DFT results

## ScIn3Te6 (space group R3, No. 146)
r²SCAN+rVV10 results
crystallographic density Dx: 6.04 g cm⁻³
energy above the lowest-energy combination of other phases: 87 meV atom⁻¹
energy of cohesion: 3.31 eV/atom

## NaLa(CO3)2 (space group Pmc21)
r²SCAN+rVV10 results
crystallographic density Dx: 3.98 g cm⁻³
energy above the lowest-energy combination of other phases: -51 meV atom⁻¹
energy of cohesion: 6.13 eV/atom

## Cu8Ge3 (space group R-3c, No. 167)
r²SCAN+rVV10 results
crystallographic density Dx: 8.74 g cm⁻³
energy above the lowest-energy combination of other phases: 46 meV atom⁻¹
energy of cohesion: 4.07 eV/atom
Fermi-level density of states: 0.28 per eV per atom

## Sc7AsS5 (space group Cmcm, No. 63)
r²SCAN+rVV10 results
crystallographic density Dx: 3.85 g cm⁻³
energy above the lowest-energy combination of other phases: 9 meV atom⁻¹
energy of cohesion: 5.60 eV/atom
Fermi-level density of states: 0.50 per eV per atom

## MoPt (space group Pmma)
r2SCAN meta-GGA results
crystallographic density Dx: 15.98 g cm⁻³
energy above the lowest-energy combination of other phases: -58 meV atom⁻¹
energy of cohesion: 6.00 eV/atom
Fermi-level density of states: 0.69 per eV per atom
lab value: MoPt (phase not stated): density = 15.7 g/cm³ (approximate)

## cubic aluminum antimonide
r²SCAN+rVV10 results
crystallographic density Dx: 4.23 g cm⁻³
energy above the lowest-energy combination of other phases: -238 meV atom⁻¹
energy of cohesion: 3.51 eV/atom
lab value: density = 4.26 g/cm³ (cubic, 298 K), cohesive energy = 160 kcal/mol (ZnS type, atomization enthalpy at 298 K, thermochemical cycle)

## Mg2HgSe3 (space group Cmc21, No. 36)
r²SCAN+rVV10 results
crystallographic density Dx: 4.99 g cm⁻³
energy above the lowest-energy combination of other phases: 32 meV atom⁻¹
energy of cohesion: 3.11 eV/atom

## Ag16Cd7ZrSi8O32 (space group P1)
r2SCAN meta-GGA results
crystallographic density Dx: 6.31 g cm⁻³
energy above the lowest-energy combination of other phases: 106 meV atom⁻¹
energy of cohesion: 4.49 eV/atom
Fermi-level density of states: 0.04 per eV per atom

## Cs3RaCu4(SO4)8 (space group P1)
r²SCAN+U results
crystallographic density Dx: 3.92 g cm⁻³
energy above the lowest-energy combination of other phases: 47 meV atom⁻¹

## ScZr8Nb7C16 (space group P-1)
DFT (PBEsol) results
crystallographic density Dx: 7.08 g cm⁻³
energy above the lowest-energy combination of other phases: 2 meV atom⁻¹
Fermi-level density of states: 0.27 per eV per atom

## SrAuO2 (space group C2/m, No. 12)
r2SCAN meta-GGA results
crystallographic density Dx: 8.31 g cm⁻³
energy above the lowest-energy combination of other phases: 49 meV atom⁻¹
energy of cohesion: 4.41 eV/atom

## Li2Zr6BCl15 (space group I4/mmm, No. 139)
r²SCAN+rVV10 results
crystallographic density Dx: 3.51 g cm⁻³
energy above the lowest-energy combination of other phases: -20 meV atom⁻¹
energy of cohesion: 4.82 eV/atom

## Y4As3 (space group R-3m)
r²SCAN+D4 results
crystallographic density Dx: 5.17 g cm⁻³
energy above the lowest-energy combination of other phases: 55 meV atom⁻¹
Fermi-level density of states: 0.39 per eV per atom

## YMg10Ag2 (space group Fmmm, No. 69)
r2SCAN meta-GGA results
crystallographic density Dx: 3.19 g cm⁻³
energy above the lowest-energy combination of other phases: 19 meV atom⁻¹
energy of cohesion: 2.18 eV/atom
Fermi-level density of states: 0.50 per eV per atom

## KC3O4N3 (space group C2/m, No. 12)
r2SCAN meta-GGA results
crystallographic density Dx: 2.17 g cm⁻³
energy above the lowest-energy combination of other phases: 698 meV atom⁻¹
energy of cohesion: 4.78 eV/atom

## Ag2MgSiSe4 (space group Pc, No. 7)
r²SCAN+rVV10 results
crystallographic density Dx: 4.90 g cm⁻³
energy above the lowest-energy combination of other phases: 30 meV atom⁻¹
energy of cohesion: 3.57 eV/atom